Relaxed structures from a DFT study of interstitial Mo at the 90° Shockley partial in Si (Fd-3m)

They can include metastable forms and reference structures, such as a clean host or a free molecule. Learned potentials proposed many of the starting structures, and made any amorphous part.

The defect in the dipole's cell (MoSi576, charge +1, net moment 1 μB), relaxed in r2SCAN:
577
Lattice="18.8433 -18.9121 -0.0004 21.0148 18.9121 -0.0003 0 0 15.3992" pbc="T T T"
Si 16.461 -12.984 0.039
Si 23.083 -12.993 0.045
Si 18.675 -12.2 0.036
Si 25.256 -12.161 0.04
Si 11.93 -9.849 0.027
Si 7.476 -6.655 0.048
Si 9.705 -5.787 0.044
Si 31.832 -2.834 0.017
Si 30.745 3.364 0.038
Si 30.725 5.788 0.03
Si 32.955 6.664 0.038
Si 26.254 9.064 0.003
Si 28.495 9.858 0.029
Si 15.175 12.169 0.025
Si 21.756 12.213 0.032
Si 17.347 13.004 0.03
Si 23.971 13 0.044
Si 21.011 -16.151 0.093
Si 16.566 -15.343 0.075
Si 9.695 -3.371 0.066
Si 5.071 -2.748 0.102
Si 35.37 2.768 0.08
Si 8.647 2.898 0.129
Si 4.343 3.567 0.098
Si 17.253 15.356 0.072
Si 23.875 15.36 0.082
Si 19.429 16.165 0.082
Si 31.625 -0.455 0.167
Si 37.975 -0.387 0.162
Si 2.491 0.404 0.179
Si 35.727 0.415 0.196
Si 4.745 -0.392 0.253
Si 9.092 0.62 0.53
Si 11.36 0.63 1.426
Si 15.735 -0.396 1.698
Si 26.37 -3.644 1.836
Si 13.145 -3.473 1.825
Si 19.882 -3.546 1.841
Si 15.443 -2.741 1.825
Si 22.115 -2.741 1.841
Si 22.344 -0.388 1.797
Si 17.994 0.396 1.767
Si 24.575 0.43 1.779
Si 18.278 2.744 1.824
Si 11.775 2.911 1.787
Si 13.989 3.597 1.807
Si 20.512 3.553 1.842
Si 14.053 5.935 1.847
Si 21.933 -9.857 1.922
Si 15.292 -9.837 1.926
Si 28.517 -9.8 1.875
Si 17.523 -9.055 1.918
Si 24.127 -9.059 1.917
Si 30.749 -6.803 1.897
Si 17.55 -6.693 1.88
Si 24.129 -6.722 1.883
Si 26.329 -5.968 1.872
Si 32.91 -5.954 1.939
Si 13.082 -5.854 1.879
Si 19.781 -5.904 1.877
Si 28.562 -2.959 1.912
Si 24.94 2.768 1.853
Si 27.234 3.524 1.873
Si 20.627 5.911 1.874
Si 27.327 5.894 1.902
Si 29.598 6.626 1.948
Si 16.258 6.703 1.868
Si 22.859 6.705 1.887
Si 9.685 6.796 1.865
Si 16.283 9.047 1.904
Si 22.897 9.067 1.919
Si 11.905 9.793 1.873
Si 18.478 9.855 1.914
Si 25.129 9.851 1.932
Si 18.444 12.209 1.95
Si 17.699 -16.142 2.008
Si 19.895 -15.351 2.01
Si 13.095 -13.011 1.97
Si 19.784 -12.998 1.967
Si 15.322 -12.206 1.959
Si 21.98 -12.207 1.964
Si 10.814 -9.025 1.953
Si 10.825 -6.62 1.957
Si 6.32 -5.886 1.978
Si 32.831 -3.612 1.984
Si 6.248 -3.514 2.014
Si 34.98 -2.749 1.994
Si 8.468 -2.649 2.026
Si 28.915 -0.641 2.036
Si 31.964 2.678 2.001
Si 5.441 2.767 2.034
Si 34.189 3.532 1.996
Si 7.568 3.659 2.041
Si 7.507 5.99 1.972
Si 29.611 9.033 1.952
Si 25.108 12.221 1.963
Si 20.642 13.004 1.961
Si 20.541 15.36 2
Si 22.738 16.153 2.014
Si 1.423 -0.399 2.097
Si 34.631 -0.402 2.134
Si 39.033 0.412 2.085
Si 32.337 0.331 2.234
Si 5.813 0.421 2.202
Si 8.091 -0.311 2.389
Si 12.373 -0.304 3.422
Si 14.664 0.406 3.599
Si 12.023 -2.646 3.742
Si 19.053 -0.4 3.708
Si 25.572 -0.408 3.702
Si 21.296 0.414 3.731
Si 27.768 0.424 3.714
Si 14.994 2.749 3.725
Si 10.773 3.758 3.737
Si 18.632 -9.845 3.848
Si 25.217 -9.835 3.846
Si 20.845 -9.056 3.843
Si 27.414 -9.065 3.805
Si 14.166 -9.049 3.847
Si 14.192 -6.668 3.809
Si 20.866 -6.699 3.808
Si 27.409 -6.748 3.796
Si 29.634 -6.1 3.808
Si 16.445 -5.903 3.8
Si 23.077 -5.9 3.805
Si 29.656 -3.807 3.782
Si 16.541 -3.54 3.758
Si 23.167 -3.545 3.773
Si 18.801 -2.753 3.764
Si 25.385 -2.766 3.761
Si 28.356 2.726 3.799
Si 21.59 2.764 3.77
Si 17.216 3.539 3.752
Si 23.847 3.562 3.785
Si 17.323 5.894 3.788
Si 23.962 5.922 3.813
Si 10.78 6.063 3.779
Si 12.999 6.736 3.777
Si 19.536 6.7 3.803
Si 26.215 6.693 3.832
Si 13.004 9.056 3.802
Si 19.572 9.058 3.835
Si 15.195 9.845 3.825
Si 21.786 9.852 3.848
Si 21.011 -16.153 3.942
Si 16.558 -15.348 3.924
Si 16.456 -12.989 3.889
Si 23.081 -12.996 3.895
Si 18.671 -12.204 3.886
Si 25.253 -12.166 3.891
Si 11.927 -9.849 3.877
Si 7.476 -6.656 3.897
Si 9.706 -5.787 3.894
Si 9.696 -3.372 3.915
Si 31.756 -2.879 3.932
Si 35.361 2.759 3.931
Si 30.722 3.383 3.902
Si 4.343 3.565 3.948
Si 30.712 5.8 3.887
Si 32.947 6.664 3.89
Si 26.252 9.069 3.858
Si 28.495 9.858 3.878
Si 15.164 12.184 3.861
Si 21.757 12.211 3.88
Si 17.342 13.005 3.876
Si 23.972 12.999 3.893
Si 17.238 15.357 3.913
Si 23.877 15.358 3.93
Si 19.418 16.162 3.925
Si 5.073 -2.749 3.951
Si 37.949 -0.393 4.005
Si 2.496 0.403 4.026
Si 35.687 0.401 4.048
Si 8.648 2.897 3.979
Si 4.75 -0.393 4.101
Si 31.233 -0.605 4.209
Si 9.095 0.62 4.379
Si 11.361 0.63 5.276
Si 29.017 -0.61 5.357
Si 15.733 -0.395 5.554
Si 17.991 0.396 5.629
Si 11.775 2.911 5.637
Si 28.518 -9.804 5.726
Si 30.741 -6.808 5.736
Si 17.549 -6.694 5.731
Si 24.153 -6.699 5.731
Si 13.082 -5.853 5.729
Si 19.78 -5.905 5.729
Si 26.359 -5.932 5.714
Si 26.417 -3.594 5.684
Si 13.144 -3.473 5.676
Si 19.882 -3.546 5.696
Si 28.633 -2.907 5.657
Si 15.442 -2.741 5.677
Si 22.114 -2.74 5.698
Si 22.349 -0.387 5.664
Si 24.585 0.417 5.652
Si 18.277 2.745 5.678
Si 24.948 2.761 5.704
Si 27.245 3.522 5.733
Si 13.989 3.596 5.658
Si 20.511 3.553 5.699
Si 14.053 5.934 5.699
Si 20.626 5.912 5.727
Si 16.257 6.705 5.713
Si 22.858 6.705 5.743
Si 9.685 6.793 5.716
Si 16.281 9.049 5.744
Si 11.904 9.792 5.729
Si 13.09 -13.017 5.819
Si 19.788 -12.994 5.816
Si 15.317 -12.21 5.808
Si 21.984 -12.2 5.813
Si 15.29 -9.84 5.776
Si 21.942 -9.847 5.772
Si 17.521 -9.057 5.768
Si 10.813 -9.023 5.804
Si 24.138 -9.042 5.766
Si 10.825 -6.619 5.808
Si 32.912 -5.977 5.793
Si 6.321 -5.887 5.827
Si 32.855 -3.643 5.842
Si 34.988 -2.76 5.848
Si 31.952 2.66 5.848
Si 34.18 3.522 5.843
Si 27.326 5.893 5.759
Si 7.507 5.989 5.822
Si 29.594 6.634 5.807
Si 29.609 9.038 5.806
Si 22.897 9.067 5.771
Si 18.478 9.854 5.761
Si 25.128 9.853 5.786
Si 18.444 12.208 5.794
Si 25.108 12.222 5.814
Si 20.642 13.003 5.807
Si 20.54 15.358 5.841
Si 17.701 -16.142 5.854
Si 19.897 -15.348 5.858
Si 6.25 -3.515 5.863
Si 8.469 -2.649 5.875
Si 1.425 -0.4 5.937
Si 39.035 0.411 5.915
Si 5.442 2.766 5.883
Si 7.569 3.659 5.891
Si 22.737 16.151 5.858
Si 34.597 -0.416 5.979
Si 5.819 0.421 6.048
Si 32.29 0.305 6.099
Si 8.094 -0.312 6.237
Si 12.368 -0.304 7.273
Si 28.043 0.318 7.371
Si 25.744 -0.397 7.503
Si 14.659 0.407 7.452
Si 27.421 -6.732 7.64
Si 29.638 -6.052 7.637
Si 29.649 -3.747 7.602
Si 16.541 -3.54 7.609
Si 23.195 -3.533 7.62
Si 18.8 -2.751 7.616
Si 25.418 -2.74 7.604
Si 12.021 -2.645 7.593
Si 19.061 -0.399 7.567
Si 21.309 0.412 7.595
Si 28.398 2.666 7.622
Si 14.992 2.751 7.577
Si 21.597 2.762 7.623
Si 17.213 3.542 7.603
Si 23.858 3.554 7.637
Si 10.772 3.756 7.588
Si 17.321 5.898 7.637
Si 10.779 6.061 7.63
Si 12.998 6.735 7.631
Si 16.46 -12.986 7.737
Si 23.085 -12.992 7.744
Si 18.674 -12.2 7.734
Si 25.256 -12.159 7.74
Si 11.929 -9.846 7.727
Si 18.637 -9.841 7.697
Si 25.223 -9.826 7.695
Si 27.419 -9.052 7.652
Si 14.168 -9.046 7.697
Si 20.851 -9.049 7.692
Si 7.475 -6.653 7.748
Si 14.193 -6.666 7.659
Si 20.878 -6.691 7.656
Si 16.446 -5.902 7.651
Si 23.092 -5.888 7.652
Si 9.705 -5.786 7.745
Si 30.733 3.387 7.747
Si 30.721 5.802 7.737
Si 23.965 5.917 7.666
Si 19.535 6.701 7.654
Si 26.217 6.692 7.686
Si 32.952 6.668 7.74
Si 13.004 9.054 7.654
Si 19.571 9.059 7.683
Si 26.252 9.069 7.711
Si 15.201 9.828 7.673
Si 21.785 9.853 7.698
Si 28.493 9.861 7.731
Si 15.177 12.159 7.704
Si 21.757 12.212 7.728
Si 17.348 12.998 7.723
Si 23.972 12.998 7.743
Si 21.014 -16.151 7.789
Si 16.563 -15.345 7.77
Si 9.695 -3.371 7.766
Si 31.782 -2.89 7.785
Si 5.073 -2.75 7.798
Si 37.966 -0.393 7.834
Si 35.367 2.761 7.774
Si 8.647 2.896 7.829
Si 4.345 3.568 7.796
Si 17.257 15.35 7.759
Si 23.877 15.357 7.777
Si 19.432 16.161 7.77
Si 4.755 -0.393 7.945
Si 2.505 0.406 7.863
Si 35.71 0.405 7.861
Si 31.33 -0.609 8.133
Si 9.091 0.618 8.231
Si 11.356 0.629 9.128
Si 29.096 -0.604 9.209
Si 15.731 -0.395 9.403
Si 26.442 -3.58 9.532
Si 13.143 -3.473 9.526
Si 19.893 -3.54 9.541
Si 28.66 -2.887 9.508
Si 15.441 -2.741 9.527
Si 22.13 -2.734 9.539
Si 22.426 -0.387 9.497
Si 17.988 0.399 9.477
Si 24.703 0.401 9.47
Si 18.276 2.747 9.527
Si 11.774 2.91 9.488
Si 13.987 3.597 9.51
Si 20.512 3.554 9.547
Si 15.296 -9.833 9.625
Si 21.947 -9.842 9.621
Si 28.519 -9.798 9.573
Si 17.527 -9.051 9.617
Si 24.143 -9.036 9.614
Si 30.738 -6.781 9.57
Si 17.556 -6.689 9.579
Si 24.162 -6.692 9.58
Si 32.929 -6.005 9.634
Si 13.081 -5.853 9.579
Si 19.788 -5.899 9.576
Si 26.368 -5.919 9.559
Si 24.977 2.751 9.55
Si 27.277 3.486 9.559
Si 14.052 5.935 9.551
Si 20.626 5.913 9.577
Si 27.341 5.867 9.597
Si 16.257 6.703 9.566
Si 22.858 6.705 9.591
Si 9.685 6.798 9.565
Si 16.284 9.045 9.597
Si 22.896 9.068 9.621
Si 11.9 9.813 9.572
Si 18.479 9.852 9.611
Si 25.128 9.851 9.639
Si 18.449 12.204 9.642
Si 17.708 -16.138 9.699
Si 19.902 -15.345 9.705
Si 13.102 -13.007 9.666
Si 19.792 -12.99 9.664
Si 15.327 -12.202 9.657
Si 21.988 -12.196 9.662
Si 10.815 -9.022 9.653
Si 10.825 -6.619 9.658
Si 6.319 -5.886 9.679
Si 32.895 -3.682 9.668
Si 6.246 -3.514 9.714
Si 35.014 -2.765 9.69
Si 8.466 -2.649 9.726
Si 39.063 0.417 9.741
Si 31.98 2.672 9.691
Si 5.44 2.768 9.732
Si 34.199 3.536 9.69
Si 7.568 3.66 9.741
Si 7.508 5.992 9.671
Si 29.599 6.635 9.653
Si 29.61 9.038 9.655
Si 25.107 12.221 9.667
Si 20.645 13.002 9.656
Si 20.548 15.357 9.69
Si 22.743 16.153 9.706
Si 1.442 -0.398 9.774
Si 34.694 -0.41 9.81
Si 32.437 0.336 9.92
Si 5.81 0.421 9.901
Si 8.088 -0.312 10.089
Si 12.366 -0.304 11.123
Si 28.112 0.322 11.254
Si 14.656 0.406 11.3
Si 29.692 -3.719 11.448
Si 25.419 -2.736 11.444
Si 12.02 -2.646 11.443
Si 19.076 -0.399 11.401
Si 25.795 -0.398 11.382
Si 21.335 0.409 11.415
Si 14.992 2.749 11.426
Si 10.772 3.759 11.438
Si 18.64 -9.837 11.546
Si 25.225 -9.823 11.543
Si 14.171 -9.044 11.545
Si 20.854 -9.046 11.541
Si 27.422 -9.045 11.5
Si 14.195 -6.664 11.508
Si 20.881 -6.688 11.505
Si 27.424 -6.723 11.486
Si 29.64 -6.031 11.485
Si 16.449 -5.9 11.498
Si 23.095 -5.886 11.499
Si 16.546 -3.538 11.456
Si 23.196 -3.529 11.465
Si 18.807 -2.749 11.46
Si 28.419 2.674 11.478
Si 21.604 2.76 11.466
Si 17.212 3.543 11.453
Si 23.865 3.55 11.473
Si 17.32 5.899 11.489
Si 23.969 5.913 11.51
Si 10.778 6.064 11.478
Si 12.995 6.744 11.479
Si 19.534 6.703 11.504
Si 26.226 6.671 11.527
Si 13.001 9.067 11.497
Si 19.57 9.06 11.535
Si 15.203 9.828 11.527
Si 21.784 9.855 11.549
Si 21.012 -16.15 11.641
Si 16.576 -15.337 11.619
Si 16.468 -12.979 11.586
Si 23.085 -12.991 11.594
Si 18.681 -12.196 11.584
Si 25.257 -12.157 11.589
Si 11.933 -9.843 11.576
Si 7.474 -6.656 11.598
Si 9.704 -5.788 11.595
Si 9.693 -3.372 11.616
Si 31.851 -2.924 11.602
Si 35.385 2.769 11.62
Si 30.75 3.395 11.587
Si 4.344 3.569 11.647
Si 30.729 5.807 11.582
Si 32.96 6.673 11.588
Si 26.256 9.055 11.558
Si 28.494 9.857 11.58
Si 15.182 12.158 11.559
Si 21.755 12.214 11.581
Si 17.355 12.995 11.572
Si 23.97 13.002 11.594
Si 17.269 15.345 11.607
Si 23.874 15.361 11.631
Si 19.443 16.161 11.619
Si 5.071 -2.748 11.651
Si 38.029 -0.388 11.669
Si 2.489 0.405 11.722
Si 35.809 0.422 11.679
Si 8.646 2.898 11.679
Si 4.744 -0.392 11.8
Si 31.521 -0.628 11.866
Si 9.089 0.62 12.081
Si 29.388 -0.644 12.943
Si 11.355 0.63 12.977
Si 15.735 -0.396 13.246
Si 28.594 -2.905 13.323
Si 22.406 -0.39 13.338
Si 17.995 0.397 13.314
Si 24.668 0.413 13.299
Si 11.774 2.911 13.337
Si 28.519 -9.796 13.42
Si 30.746 -6.774 13.408
Si 17.556 -6.688 13.428
Si 24.148 -6.704 13.431
Si 13.082 -5.854 13.428
Si 19.787 -5.899 13.424
Si 26.351 -5.935 13.406
Si 26.394 -3.601 13.38
Si 13.144 -3.473 13.375
Si 19.892 -3.541 13.389
Si 15.443 -2.741 13.374
Si 22.129 -2.738 13.387
Si 18.279 2.746 13.373
Si 24.965 2.755 13.399
Si 27.267 3.474 13.407
Si 13.987 3.598 13.357
Si 20.514 3.553 13.39
Si 14.052 5.936 13.396
Si 20.627 5.912 13.424
Si 16.257 6.706 13.419
Si 22.859 6.704 13.436
Si 9.686 6.799 13.414
Si 11.901 9.815 13.423
Si 13.11 -12.998 13.516
Si 19.789 -12.993 13.516
Si 15.334 -12.197 13.506
Si 21.985 -12.2 13.513
Si 15.299 -9.829 13.474
Si 21.941 -9.848 13.471
Si 10.815 -9.025 13.503
Si 17.529 -9.05 13.466
Si 24.136 -9.045 13.464
Si 10.825 -6.62 13.507
Si 32.938 -5.998 13.493
Si 6.319 -5.886 13.528
Si 32.9 -3.674 13.523
Si 35.028 -2.763 13.537
Si 32 2.682 13.519
Si 34.211 3.548 13.539
Si 27.343 5.86 13.451
Si 7.508 5.993 13.52
Si 29.602 6.627 13.501
Si 16.282 9.049 13.453
Si 29.611 9.033 13.504
Si 22.897 9.067 13.469
Si 18.478 9.855 13.464
Si 25.128 9.851 13.482
Si 18.445 12.209 13.499
Si 25.107 12.221 13.513
Si 20.642 13.006 13.511
Si 20.542 15.361 13.549
Si 17.703 -16.139 13.555
Si 19.899 -15.348 13.558
Si 6.246 -3.513 13.564
Si 8.466 -2.649 13.576
Si 1.426 -0.397 13.644
Si 34.815 -0.398 13.616
Si 32.618 0.376 13.639
Si 39.038 0.414 13.624
Si 5.44 2.769 13.583
Si 7.568 3.661 13.591
Si 22.738 16.154 13.563
Si 5.809 0.422 13.752
Si 8.087 -0.311 13.939
Si 12.371 -0.304 14.971
Si 14.663 0.406 15.146
Si 19.064 -0.4 15.246
Si 27.394 -6.734 15.341
Si 16.447 -5.902 15.348
Si 29.676 -3.821 15.307
Si 16.544 -3.54 15.305
Si 23.184 -3.538 15.319
Si 18.803 -2.752 15.308
Si 25.403 -2.745 15.309
Si 12.023 -2.646 15.291
Mo 29.459 -1.401 15.302
Si 25.652 -0.385 15.259
Si 21.314 0.411 15.257
Si 27.89 0.387 15.268
Si 14.994 2.75 15.274
Si 21.596 2.762 15.313
Si 17.215 3.541 15.301
Si 23.855 3.557 15.321
Si 10.772 3.759 15.287
Si 17.322 5.897 15.338
Si 10.779 6.064 15.327
Si 12.998 6.74 15.325
Si 13.004 9.06 15.345
Si 18.635 -9.841 15.397
Si 25.219 -9.827 15.394
Si 20.849 -9.052 15.391
Si 27.42 -9.056 15.35
Si 14.169 -9.047 15.395
Si 14.194 -6.667 15.358
Si 20.872 -6.693 15.355
Si 29.636 -6.119 15.357
Si 23.085 -5.895 15.351
Si 28.387 2.695 15.366
Si 23.965 5.918 15.358
Si 19.536 6.701 15.352
Si 26.22 6.685 15.371
Si 19.571 9.059 15.385
Si 15.201 9.835 15.384
Si 21.785 9.854 15.397
